## α-AlF3(01-12) at the hexacoordinated surface site, reaction Al(CH3)3* → Al vacancy + Al(CH3)3(g) at a top Al atom (originally bonded to 6 F), A = 1.92 nm² per surface cell
HSE06-D3(BJ)//r2SCAN+rVV10 results
remark: not checked against measurements
energy to desorb the etch product: 3.34 eV

## amorphous gallium zinc oxide with an atomic Ga:Zn ratio of 1:2, Zn atom (bonded to 4 O; 3.66 Å from the defect) at an O vacancy with one H 2.8 Å away (charge -1; as H on metal; the missing O was bonded to 3 Ga; the metals nearest to the vacant site are Ga at 1.5 Å, Ga at 1.6 Å, Ga at 2.5 Å, Zn at 3.3 Å and Zn at 3.7 Å)
LAK on r2SCAN geometries results
remark: such values missed their lab check; a learned potential made the glass; metals trap two of the electrons, and in HSE06 such forms are almost never as stable as charge +1
⁶⁷Zn NQCC (C_Q): 26.7 MHz

## amorphous In-Ga-Zn oxide (In:Ga:Zn = 4:1:1), metal with a share of the trapped electrons at an O vacancy (charge 0)
r²SCAN results
remark: such values missed their lab check, which had only other elements; a learned potential made the glass; some sites may ionize in a larger cell; some sites aren't minima in HSE06; some sites include a lasting rearrangement of the glass
¹¹⁵In NMR quadrupolar coupling magnitude abs(C_Q), averaged over the 7 sites with 5 In–O bonds each: 183 MHz

## corundum (aluminium oxide), Na at the Al position, total magnetic moment 2 μB for q = 0 and 1 μB for q = -1
HISS results
offset ΔQ of the potential energy curve minima for charge states 0 and -1: 1.54 amu^½ Å
largest atomic displacement between the 0 and -1 charge states: 0.15 Å